Calculated properties

[r2SCAN+rVV10] Ca₃Ga₂O₆(10-14) surface (R-3m) (remark: perhaps lowered by a distortion): surface energy = 1.25 J/m2